DFT results

V3S4 (space group P63/m), Br substituting for S (4-fold site), 12.5% Br; optB88-vdW; electronic density of states near the Fermi level (within about 0.4 eV) 0.508 states/eV per atom
AlB2-type YB2 (space group P6/mmm), (10-11) surface, 20.5 Å film; HSE12; electronic density of states near the Fermi level (within about 0.2 eV) 0.197 states/eV per atom
SrRu₂Ge₂ (space group I4/mmm), substitutional Al impurity at the Ge site, 1 in 10; PET-OMat-S (machine-learned potential); substitution energy 0.57 eV
(100) Rh₂ZnIn₂ surface (space group P4/mbm), 9.8 Å film; vdW-DF2; electronic density of states near the Fermi level (within about 0.2 eV) 0.575 states/eV per atom